Computed values

compound	space group	case	functional	remark	result
molybdenum	#229	solute element Ag at the (110)-oriented free surface, substitutional Ag on a mid-terrace top-layer Mo site of unreconstructed vicinal (5 4 -1), 11.5 Å wide terraces, one Ag every 8.1 Å along the [1-11] step direction	GGA-PBEsol	converged only to about 0.04 eV	ΔΦ relative to the clean surface 0.02 eV
gas-phase dissociation ZnEt(iPr) → Zn(iPr) + C2H5	-	-	B2GP-PLYP-D3(BJ)//ωB97X-D3(BJ)	not checked against measurements	energy required to break the bond at T = 0 K 2.66 eV
a-InGaZnO4 obtained at a quenching rate of 3 K ps⁻¹	-	In atom (bonded to 4 O; 3.23 Å from the defect) at interstitial H (charge -1; as H on metal; nearest metals Zn at 1.8 Å, Zn at 2.0 Å, Ga at 2.0 Å, Ga at 2.8 Å and Zn at 3.1 Å)	r²SCAN	such values missed their lab check, which had only other elements; a learned potential made the glass; usually not the lowest form at this charge	¹¹⁵In quadrupole coupling C_Q (eQV_zz/h) -411 MHz; quadrupole asymmetry parameter η 0.14
Li2MgIn	#225	-	TASK	not checked against measurements	total Fermi surface area, summed over both spins 24.4 Å⁻²; mean Fermi velocity vF 11.3 ×10⁵ m/s; N(EF) 0.256 states/(eV atom)
amorphous InGaZnO_x (In/Ga/Zn molar ratio 1/3/6)	-	O atom (bonded to 1 Ga and 3 Zn; 3.01 Å from the defect) at an O vacancy holding one H (charge +1; as H on metal; the missing O was bonded to 1 In, 1 Ga and 1 Zn; nearest metals Ga at 2.0 Å, Zn at 2.3 Å, In at 2.7 Å, Zn at 3.3 Å and Zn at 3.5 Å)	LAK on r2SCAN geometries	such values missed their lab check; a learned potential made the glass; includes a lasting rearrangement of the glass	oxygen-17 quadrupolar coupling C_Q -1.56 MHz
amorphous Ga-Zn oxide (Ga:Zn = 5:1)	-	Ga atom (bonded to 5 O; 3.35 Å from the defect) at an O vacancy (charge 0; the missing O was bonded to 3 Ga; nearest metals Ga at 1.4 Å, Ga at 1.5 Å, Ga at 2.1 Å, Ga at 3.2 Å and Ga at 3.3 Å)	r²SCAN	not checked against measurements; a learned potential made the glass; with the core hole its sign may differ	initial-state contribution to the Ga 1s binding energy shift from the average over Ga atoms in the defect-free film -0.15 eV; initial-state Ga 1s core-level binding energy shift relative to the same atom in the defect-free structure -0.03 eV
clean (0001)-oriented α-Al2O3 surface	-	surface O atom (bonded to 3 Al, and to Si of the adsorbate; 0.1 Å below the adsorbate-free surface's top heavy atom; one of 3 alike) beside reacted SiF2 (split into Si (on O) and 2 × F (on Al)), adsorbate coverage of 0.73 per nm²	r2SCAN on r2SCAN+rVV10 geometries	other products may be lower	O Bader charge (ground state) -1.69 e; final-state Bader charge of O, including the core-hole charge -0.99 e; initial-state ΔBE(O 1s) range across like atoms (max − min) 0.22 eV
amorphous Al2O3 on amorphous Si3N4	-	Al atom (bonded to 1 O at 1.78 Å and 3 N at 1.84 to 1.95 Å; 0.8 Å into the amorphous Si3N4 from the interface) in a stack	r2SCAN ΔSCF on HSE06 geometries	atoms' shifts narrowly missed their lab check; one small model of the interface; the frozen core made Al's shifts 12% off in test molecules; the band offset between the layers probably has the wrong sign	Al 2p core-level shift with respect to the mean binding energy in the a-Al2O3 interior -0.82 eV
(0001) face of ruthenium with 25% of its hcp hollows filled by oxygen in a 2×2 superstructure	-	surface O atom (bonded to Ru, and to Si of the adsorbate; 0.9 Å above the adsorbate-free surface's top heavy atom) beside reacted SiBr4 (split into Br2Si (on O and Ru) and 2 × Br (on Ru)), adsorbate coverage of 0.99 per nm²	r2SCAN ΔSCF on r2SCAN+rVV10 geometries	its lab check passed, but had no case like this; other products may be lower	Fermi-referenced O 1s XPS binding energy calibrated to a single measured peak 529.16 eV
a-Si3N4 slab terminated by NH2 (4.3 nm⁻²) and NH (4.3 nm⁻²)	-	reaction [C5H7O2]* + Hf(NO3)4 → NO3* + [C5H7O2]Hf(NO3)3 at a full inhibitor layer of acetylacetone (enol) (bound by Hacac + NH2* → C5H7O2* + NH3; 3.4 per nm²), less one molecule per cell,, lateral cell area: 1.16 nm²	HSE06-D3(BJ)//r2SCAN+rVV10	not checked against measurements; its edge-sharing tetrahedra may be unusually reactive; one patch of a glass that a learned potential made; the separated products may be too high; the slab has a lower form	reaction energy between isolated reactants and isolated products -0.34 eV
hydroxylated α-cristobalite SiO2(101) with 4.9 single silanols per nm²	-	etch step (*O)3SiF + CH2F2(g) → (*O)2SiF2 + *OCH2F (CH2F2 breaking the Si-O back bond), lateral cell area of 1.63 nm²	ωB97M-V//r2SCAN+rVV10	r2SCAN+rVV10 missed its lab check on barriers	intrinsic barrier from the adsorbed state 2.77 eV; ΔETS (relative to the separated reactants) 2.39 eV; Ea,rev 2.17 eV
the gas-phase dissociation MoCl(OEt) → MoCl + OEt	-	-	ωB97M-V//ωB97X-D3(BJ)	not checked against measurements; a structure keeps a stray imaginary mode	energy required to break the bond at T = 0 K 3.51 eV
an isolated pair of neutral S and Sn atoms	-	lowest electronic state found	scalar-relativistic r2SCAN	-	gap from the lowest to the next electron configuration found with the atoms 0.4 Å apart 0.92 eV; gap from the lowest to the next electron configuration found with the atoms 0.45 Å apart 0.03 eV; gap from the lowest to the next electron configuration found with the atoms 0.5 Å apart 0.04 eV; gap from the lowest to the next electron configuration found with the atoms 0.6 Å apart 0.23 eV
hydroxylated monoclinic HfO2(001) surface with a bridging OH density of 7.6 nm⁻²	-	reaction O-H* + (O)2Hf(NEtMe)2* → (O)3Hf(NEtMe)* + HNEtMe (later ligand exchange; following O-H* + Hf(NEtMe)4 → O-Hf(NEtMe)3* + HNEtMe and then O-H* + O-Hf(NEtMe)3* → (O)2Hf(NEtMe)2* + HNEtMe; the grafted Hf is bonded to three O of the surface), 1.06 nm² slab cell	ωB97M-V//r2SCAN+rVV10	r2SCAN+rVV10 missed its lab check on barriers; may be largely strain	reaction barrier 0.99 eV; reverse barrier height with respect to the products in their adsorbed state 1.31 eV; effective energy barrier including the desorption step (largest climb from any state to any later state) 1.36 eV
2,2,6,6-tetramethyl-3,5-heptanedione (enol) adsorbed on hydroxylated monoclinic ZrO2(-111), with 4.5 bridging OH per nm²	-	coverage 0.56 per nm², reacted: split into C11H19O2 (on Zr) and H (on O), 1 O-H bond opened	r2SCAN+rVV10	not checked against measurements; other products may be lower	reactive adsorption energy relative to the gas-phase molecule (negative = exothermic) -1.92 eV
a shorted capacitor of tetragonal (P4mm) KNbO3 (001) between Pd(001) electrodes	-	17 cation planes thick, ending in NbO2, fcc Pd strained to fit the film, abrupt single-domain model	r2SCAN+rVV10	this method missed its lab check; sensitive to the k-mesh; carriers spilled into the film in r2SCAN+rVV10, so barriers and fields reflect a pinned band edge, not the interface; includes any change in the interface's bonding	n-type Schottky barrier for P away from the electrode relative to P toward it 0.39 eV; thick-film-scaled change in the interfacial barrier EC − EF on ferroelectric switching (P away from minus toward the electrode) 0.49 eV; λ_eff 0.058 Å